Q: What does r²SCAN give for a substitutional silicon impurity at the arsenic site paired with a substitutional tin impurity at the gallium site in zincblende gallium arsenide (F-43m) (charge 0, C3v symmetry, atom: the defect's Si, with 3 Ga and 1 Sn as neighbours)?
A: The Einstein frequency along the stiffest axis (all other atoms fixed) is 360 1/cm, the Einstein-oscillator wavenumber ν̃_E for one atom vibrating along its second-stiffest axis in an otherwise rigid lattice is 360 1/cm and the lowest vibrational wavenumber from the single-atom partial Hessian (all other atoms frozen) is 340 1/cm.

Q: What does GGA-PBEsol give for a 5-atom Sn cluster on the bare RuO2(110) surface (lowest-energy non-flat-lying structure) (remark: the slab's magnetism may be an artefact)?
A: The shortest intracluster Sn–Sn distance is 2.86 angstrom, the shortest distance to a surface O atom is 2.06 angstrom, the Bader charge transfer from the cluster to the support (positive when the cluster loses electrons) is 3.24 e, the net spin magnetization of the cluster by Hirshfeld partitioning is 0.0 μB and the cluster–support adhesion energy, E_adh (gas-phase cluster fixed in the adsorbed geometry as reference, positive for binding) is 8.22 eV.

Task: estimate the RPBE on r²SCAN geometries result for platinum in an interstitial position in zirconium carbide (Fm-3m) (remark: not checked against measurements; it pushes an atom of C off its site).
Answer: Pt defect formation energy (reference: elemental bulk Pt) 5.62 eV

Q: What does HISS give for a-In-Ga-Zn-O (In:Ga:Zn = 2:1:2) containing an O_i defect (at a site where it rests at charge 0 as a peroxide ion, with O bonded to Zn at 2.10 Å, In at 2.20 Å, In at 2.23 Å, and O bonded to In at 2.30 Å, In at 2.41 Å, In at 2.44 Å, Fermi level at the conduction band minimum, against ½O2) (remark: a learned potential made the glass; not checked against measurements, and a related check on crystals missed; a single hole may be bound too weakly; one site in one model)?
A: The E_f (q = -1) is 0.50 eV.

Task: estimate the r²SCAN+rVV10//rev-vdW-DF2 result for the reaction H2* + O* → OH* + H* on Si-terminated Mo5Si3(110) (remark: not checked against measurements).
Answer: ΔE_r (each adsorbed species calculated separately) -0.42 eV

Task: estimate the r²SCAN-D4//rev-vdW-DF2 result for solid Pt(C11H21N2)(allyl) (C11H21N2 has SMILES CC(=CC(C)=NC(C)C)[N-]C(C)C) (molecular solid, P21/c, 4 f.u. per primitive cell, assumed isostructural with the palladium analogue) (remark: the same calculation in rev-vdW-DF2 missed its lab check on differences between like compounds).
Answer: electronic energy change on sublimation (no vibrational terms) 111.2 kJ mol⁻¹, ΔH_subl at 298 K (est., static energy less 2RT) 106.3 kJ mol⁻¹ and change in D4 dispersion energy on sublimation (static, gas minus crystal) 72.9 kJ mol⁻¹

Task: estimate the HSE result for interstitial H near the interface of amorphous HfO2 on amorphous Al2O3 (1.1 Å into the amorphous Al2O3 from interface 1, bonded to 1 O at charge +1, bonded to 1 Al + 1 Hf at charge -1) (remark: one site in one model; its depth differs with its charge; this method missed its lab check).
Answer: spacing of the (q/q−1) and (q+1/q) charge transition levels, U_eff = ε(q/q−1) − ε(q+1/q), at q = 0 -3.51 eV

Task: estimate the r²SCAN with half a core hole result for an O atom (neighbours Ga at 1.86 Å (which has 4 O), Zn at 1.92 Å (4 O), In at 2.09 Å (6 O)) in amorphous In-Ga-Zn oxide (In:Ga:Zn = 1:1:4) (defect-free, quenched sample 5, 1 eV broadening, energy scale calibrated to ZnO's measured peak) (remark: such values missed their lab check; a learned potential made the glass).
Answer: onset energy of the oxygen K-edge NEXAFS spectrum at the 0.25 Mb level 532.06 eV, spectral centroid E_c of the oxygen K-edge absorption in the range 528 to 548 eV 538.71 eV, energy of the 1st of 2 peaks in the oxygen K-edge X-ray absorption spectrum 534.2 eV and O K-edge NEXAFS peak energy (2nd peak out of 2) 537.3 eV

Q: What does PW6B95-D3(BJ)//ωB97X-D3(BJ) give for the gas-phase ligand exchange Mo(CH2CHCH2)4 + AlH3 → MoH(CH2CHCH2)3 + AlH2(CH2CHCH2) (remark: not checked against measurements; a lower saddle may exist; one step's saddle wasn't found in DFT)?
A: The enthalpy of the singlet transition state for step 1 of 2 relative to the separated reactants at 298 K is 17.6 kJ mol⁻¹.

Q: What does r²SCAN give for an O atom (bonded to 4 In; 3.39 Å from the defect) at an O vacancy holding one H (charge +1; as H on metal; the missing O was bonded to 1 In, 2 Ga and 1 Zn; nearest metals Ga at 1.8 Å, Zn at 1.8 Å, In at 2.2 Å, Ga at 2.9 Å and In at 3.7 Å) in non-crystalline In–Ga–Zn oxide with [In]:[Ga]:[Zn] = 2:1:1 (remark: such values missed their lab check; a learned potential made the glass)?
A: The ¹⁷O C_Q is 2.91 MHz and the asymmetry parameter η of the electric field gradient tensor is 0.71.

Q: What does rev-vdW-DF2 give for the reaction Hf(NH3)Cp2Cl2* → Hf(NH3)Cp2Cl* + Cl* on Hf/N-terminated HfN(100) (remark: this method missed its lab check; no saddle, as the path falls straight to the products)?
A: The barrier along the proposed path, relative to the adsorbed reactant is 0.17 eV.

Task: estimate the DD-PBE0 + transition-state theory with r²SCAN prefactors result for the O-site Cl dopant in low-density a-InGaZnO4 (5.53 g/cc) (site mean) (remark: a learned potential made the glass; not checked against measurements; a lower hop is often missed; one hop doesn't show how mobile it is).
Answer: log₁₀(k/s⁻¹) for the lowest-barrier Cl hop to another site, q = +1, 100 °C -0.2, log₁₀(k/s⁻¹) for the lowest-barrier Cl hop to another site, q = +1, 250 °C 3.6 and log₁₀(k/s⁻¹) for the lowest-barrier Cl hop to another site, q = +1, 400 °C 5.7

Task: estimate the r²SCAN result for P_i migration in niobium disilicide (P6222) (kick-out of Si by P, highest saddle for diffusion along [001], P coordinated by 4 Si and 5 Nb, host Si atoms displaced from their lattice sites).
Answer: nearest P–Si separation 2.26 angstrom, nearest P–Nb separation 2.54 angstrom and distance from P to the nearest ideal Si lattice site (vacant) 0.30 angstrom

Q: What does TASK give for N substituting for Si near the interface between Si3N4 and Si(001) (4.3 Å deep in Si, measured from interface 1) (remark: one site in one model; the same calculation in HSE06 missed its lab check)?
A: The Fermi energy relative to the Si VBM at which charge states +1 and -1 are equally stable is 0.73 eV.

Task: estimate the ωB97X-D3(BJ) result for the gas-phase protolysis TaH2Cp2F + HF → TaHCp2F2 + H2.
Answer: reaction entropy ΔS_r (298 K, 1 bar) -14.8 J/(mol K) and change in zero-point energy on reaction -10.9 kJ mol⁻¹

Task: estimate the HSE06 at r²SCAN's lattice result for a substitutional fluorine impurity at the oxygen site paired with a substitutional silicon impurity at the germanium site in hexagonal germanium dioxide (charge +1, C1 symmetry, local vibrational mode: the 3rd highest of 9) (remark: its lab check passed, but had no case like this; may lie within the host's longitudinal optical band).
Answer: harmonic frequency ω 1048 1/cm